Computed values

r2SCAN+rVV10//rev-vdW-DF2 run on loss of one N atom from adsorbed CH2N to the Al/Sc-terminated Al3Sc(111) surface, leaving CH2* and N* (remark: not checked against measurements) finished: reaction energy at infinite separation of the adsorbed species = -0.88 eV
r2SCAN on r2SCAN+rVV10 geometries run on low-density amorphous SiO2, one H2 molecule (remark: not checked against measurements; the glass is a bond-switching model; in some cells the top is approximate, as no saddle converged, or one of the path's saddles is unconfirmed, so the barrier may be too low) finished: median permeation barrier over 5 cells (highest point on the lowest-barrier path through the glass, relative to the free gas) = 0.02 eV, median diffusion activation energy E_D (5 cells, maximum along the most favourable pathway through the glass, measured from the most stable site) = 0.07 eV
DFT-PBEsol run on 3-atom cobalt nucleus on clean TiN(111) (Ti-terminated), lowest in energy among the flat-lying isomers (remark: the program warned about an electronic state; the slab's magnetism may be an artefact; its magnetic state differs between methods) finished: d_min(Co-Co) in the cluster = 2.42 Å, nearest-neighbour distance to surface Ti = 2.33 Å, total Bader charge of the cluster = -2.06 e, Hirshfeld net spin population N↑ − N↓ of the cluster = 2.1 μB, cluster–substrate binding energy excluding the relaxation of the detached cluster (positive = bound) = 10.82 eV
DFT-PBEsol run on wurtzite GaN co-doped with Mg (8.33% of cation sites) and Ti (8.33% of cation sites), (0001) layer biaxially strained by +2%, one Ga40Mg4Ti4N48 quasirandom cell, no configurational averaging (remark: the same calculation in r2SCAN+rVV10 missed its lab check) finished: in-plane optical dielectric constant (perpendicular to c) = 6.28, ε_zz^∞ (z ∥ c) = 6.48
HSE06 ΔSCF on r2SCAN geometries run on amorphous In-Ga-O with In:Ga = 3:1, In atom (neighbours O at 2.05, 2.11, 2.12, 2.20, 2.23 and 2.27 Å; nearest metal Ga at 2.85 Å; 2.73 Å from the defect) at interstitial H (charge +1; as a hydroxyl; nearest metals In at 2.5 Å, In at 2.7 Å, In at 2.7 Å, In at 2.9 Å and In at 3.0 Å) (remark: not checked against measurements; a learned potential made the glass; includes a lasting rearrangement of the glass; without the cell's charged background, about 0.2 eV higher per unit of positive charge) finished: core-electron binding energy shift ΔCEBE of In 3d from the In mean in the defect-free film = -0.46 eV
RPBE//r2SCAN+rVV10 run on Cl-substituted monolayer MoS2 with 5.7 S atoms per nm² replaced, removal of one surface atom as MoCl5(g), lateral cell area of 1.40 nm² (remark: not checked against measurements; a rebuilt layer, which a real surface needn't reach; an upper bound; its electronic state is in doubt) finished: E_rem, lowest value among the sites found, any ligands sourced from the surface = 7.05 eV
DFT-r2SCAN run on Zr at the Σ11 (332)[1-10] symmetric tilt grain boundary in bcc Mo, one segregated atom for every 0.93 nm² of boundary (remark: only its sign was checked against measurements) finished: Rice-Wang change in work of separation per solute atom, solute at its most stable site on either fracture surface (negative if embrittling) = -0.42 eV, ΔW_sep (solute at its lowest-energy fracture-surface site) = -0.07 J/m^2
RPBE//rev-vdW-DF2 run on adsorbed AlFI on Al/Ir-terminated IrAl(110) (remark: the same calculation in rev-vdW-DF2 missed its lab check; some starts fell apart, so it may be short-lived) finished: formation energy (reference phases: Al(s), HF(g), HI(g), H2(g)) = -3.69 eV
DD-RSH-CAM + a hydrogenic model with r2SCAN's band mass run on indium monoantimonide-I, Te_Sb defect (remark: an unsure finite-size correction; spin-orbit coupling matters here, and is left out; this method missed its lab check) finished: transition level ε(0/1+) measured from the VBM = 0.44 eV, transition level ε(0/1+) measured down from the CBM = 0.00 eV [expt.: InSb (F-43m): defect level below the conduction band 0.6 meV (for Te, donor, Sb site), defect level below the conduction band 0.6 meV (for Te, donor)]
DFT-r2SCAN run on the Rh adatom on Si-terminated B20 RhSi(110), ideal cut, lowest-energy termination (remark: not checked against measurements; uses lower magnetic states in which it wasn't relaxed) finished: hTST prefactor for jumps in the [001] direction = 7.9 THz, absolute value of the imaginary vibrational frequency at the transition state, along [001] = 1.3 THz
transition-state theory on RPBE//r2SCAN+rVV10 run on silicon (100)-(2×1) with a single chlorine on each dimer atom, etch step (*Si)2SiCl2 + Cl(g) → (*Si)SiCl3 + *Si• (Cl• breaking the Si-Si back bond; once the site has reacted with 1 Cl2), lateral cell area of 1.18 nm² (remark: r2SCAN+rVV10 missed its lab check on barriers; includes the strain of a crowded layer; semilocal DFT tends to lower or remove radicals' barriers; the path was followed in a higher electronic state; the saddle may be that of another motion; without the halogen atom's spin-orbit coupling) finished: log10 of the reaction rate per free site (s⁻¹) from the gas at 1 Torr and 600 °C = 3.1
LAK on r2SCAN geometries run on InGaZnO4 quenched into the amorphous state at 270 K ps⁻¹, O atom (bonded to 2 Ga and 2 Zn at 1.99 to 2.19 Å), defect-free, melt-quenched sample 6 (remark: such values missed their lab check; a learned potential made the glass) finished: ¹⁷O quadrupole coupling constant (C_Q) = 2.29 MHz